Computed values

When a regular Si-Si bond with added H and F near the interface of SiO2 on Si0.75Ge0.25(001) strained to Si (1.6 Å into the Si0.75Ge0.25 from interface 1) is calculated with HISS (remark: one site in one model; shallow levels aren't counted; its depth differs with its charge), the stable charge state across the Si₀.₇₅Ge₀.₂₅ band gap is 0.00 e.
We ran HSE06-D3(BJ)//r2SCAN+rVV10 on the reaction O-Sb(OEt)2* + Se(SiMe3)2 → O-Sb(OEt)(Se(SiMe3))* + SiMe3(OEt) (ligand swap with a co-reactant; following O-H* + Sb(OEt)3 → O-Sb(OEt)2* + EtOH; the grafted Sb is bonded to one O of the surface) on hydroxylated (101) surface of α-cristobalite SiO₂, 4.9 OH nm⁻², all single silanols (1.63 nm² cell) (remark: not checked against measurements; includes a rearrangement after desorption) and found that its overall reaction barrier, maximum energy rise from any state to a subsequent state, including product desorption is 1.13 eV.
When a Bi adatom on Mo(211) is calculated with RPBE (remark: the same calculation in r2SCAN+rVV10 missed its lab check on metal adatoms), the adatom binding energy relative to the free atom (negative = bound) is -4.055 eV.
We ran RPBE//rev-vdW-DF2 on Pt(CH3)3Cp adsorbed on Si-terminated PtSi(011) (axes b < a < c) precovered with 3.8 CH3 per nm² (1.58 nm² cell) (remark: the same calculation in rev-vdW-DF2 missed its lab check on clean surfaces) and found that its formation energy (against Pt(CH3)3Cp(g)) is 0.26 eV.
When the gas-phase reaction LaCp2(tBu) → LaCp2 + tBu is calculated with a collision-limit estimate on CCSD(T)//PBE0-D3(BJ) (remark: not checked against measurements; a large T1 diagnostic), the common logarithm of an upper bound on the high-pressure-limit rate constant in s⁻¹ at 200 °C is -5.4, the common logarithm of an upper bound on the high-pressure-limit rate constant in s⁻¹ at 300 °C is -0.7 and the common logarithm of an upper bound on the high-pressure-limit rate constant in s⁻¹ at 400 °C is 2.5.
We ran binary-encounter-Bethe (BEB) theory on G0W0 levels//ωB97X-D3(BJ) on gaseous MgCl(SH) (name: chloro(sulfanyl)magnesium) (remark: not checked against measurements) and found that its ⟨σ_ion v⟩ for Maxwellian electrons at kT_e = 2 eV is 3.7e-16 m³/s, its ⟨σ_ion v⟩ for Maxwellian electrons at kT_e = 3 eV is 3e-15 m³/s, its ⟨σ_ion v⟩ for Maxwellian electrons at kT_e = 5 eV is 1.9e-14 m³/s and its ⟨σ_ion v⟩ for Maxwellian electrons at kT_e = 10 eV is 8.8e-14 m³/s.
We ran r2SCAN+rVV10 on the reaction Si-O + HCl → Si-Cl + H-O of one molecule with one Si-O bond in BSG oxide with a 4:15 B-to-Si atomic ratio (simulation cell Si₃₀B₈O₇₂) (at one 1.61 Å bond picked as typical, with the attacked Si bonded to 4 O, and the leaving O to 2 Si at an angle of 144° to the bond) (remark: not checked against measurements; the glass is a bond-switching model) and found that its energy of the pre-reaction complex relative to the gas-phase molecule and the bare glass is -0.41 eV.
When an orthorhombic (Pca2_1) Hf₀.₅Zr₀.₅O₂(001) ferroelectric capacitor with Ti-terminated TiN(111) electrodes at zero bias (8 cation planes thick, ordered alloy, rock-salt TiN strained to fit the film, abrupt single-domain model, polarization counted from cubic fluorite, polarized from bottom to top, with one added H atom between cation planes 6 and 7 from the bottom, one per 79 Å², neutral cell) is calculated with LDA on r2SCAN+rVV10 geometries (remark: not checked against measurements; the film became distorted at an interface), the uncorrected formation energy of the extra H referenced to H₂ at 0 K is -0.28 eV.
When a Ga atom (neighbours O at 1.82, 1.87, 1.88 and 1.89 Å; nearest metal Ga at 2.89 Å; 6.57 Å from the defect) at an O vacancy holding one H (charge 0; as H on metal; the missing O was bonded to 1 In and 2 Ga; nearest metals Ga at 1.8 Å, Ga at 2.2 Å, In at 2.2 Å, Ga at 2.9 Å and Ga at 3.3 Å) in a-In-Ga-O (cation ratio In:Ga = 1:5) is calculated with LAK on r2SCAN geometries (remark: a learned potential made the glass; it may ionize in a larger cell; this form is never the stable one in HSE06), the atomic s spin population ρs in the PAW sphere is 0.006 electrons, the p-orbital spin population in the atom's PAW sphere is 0.004 electrons and the spin-up minus spin-down d occupation in the atom's PAW sphere is 0.001 electrons.
We ran r2SCAN on HSE06 geometries on Si on Al's site next to Zr on Al's site in wurtzite AlN [P63mc] (charge +1, spin 1/2, about C1 symmetry, nucleus: Al with 4 N at 1.86 to 1.95 Å, 3.27 Å from the atom with the most spin) and found that its spin density integrated over the atom's Voronoi cell is 0.011 electrons.
We ran RPBE ΔSCF on r2SCAN+rVV10 geometries on a C atom (in C4FeO4; bonded to O and Fe; one of 2 alike) of reacted Fe(CO)5 (split into C4FeO4 (on Cu) and CO (on Cu)) on bare Cu(111) (coverage 1.14 per nm²) (remark: not checked against measurements; other products may be lower) and found that its core-level C 1s binding-energy shift (relative to C bonded to O and Fe in gaseous Fe(CO)5, a mean over 5 such atoms, after adding the adsorbate-free surface's work function) is -3.13 eV.
When vanadium incorporated on the silicon sublattice in orthorhombic Si₂ON₂ [Cmc2₁] (with the pure elements as reservoirs) is calculated with HSE06 hybrid DFT (remark: a hybrid suits this metal reservoir poorly; not checked against measurements), the stable charge state q at midgap EF is -1 e.